Simulation summary

substrate-free HfO2 film with a thickness of 5 cation layers, cut parallel to the (111) plane of the polar Pca21 crystal, polar axis c, with 1 × (O²⁻ added on the positive face and O²⁻ taken off on the negative face) per 45 Å² cell by one-shot HSE06 on r2SCAN+rVV10 orbitals and geometries (remark: not checked against measurements; the k-mesh can miss a band edge) => ionisation energy (polarization's positive face) 7.13 eV, ionisation energy (polarization's negative face) 6.28 eV, electron affinity (polarization's positive face) 2.41 eV, electron affinity (polarization's negative face) 1.56 eV, calculated band gap (counting any surface states) 4.72 eV
substrate-free Hf0.5Zr0.5O2 film with a thickness of 8 cation layers, cut parallel to the (101) plane of the polar Pca21 crystal, polar along c, Hf and Zr ordered in alternate layers, positive face carrying 1 extra NH2⁻ and negative face 1 extra H⁺ per 37 Å² by HSE06 on r2SCAN+rVV10 geometries (remark: this method missed its lab check; sensitive to the arrangement of H; the k-mesh can miss a band edge) => ionisation energy (from the bulk band edge, polarization's positive face) 7.23 eV, ionisation energy (from the bulk band edge, polarization's negative face) 6.72 eV
unsupported 5-cation-layer ZrO2 (101) slab cleaved from the tetragonal P42/nmc phase, orientation given in the axes of a 3.6 × 3.6 × 5.2 Å cell, both faces clean by one-shot HSE06 on r2SCAN+rVV10 orbitals and geometries (remark: not checked against measurements; the k-mesh can miss a band edge) => ionisation energy (mean of both faces) 7.89 eV, electron affinity (mean of both faces) 2.44 eV, calculated band gap (counting any surface states) 5.45 eV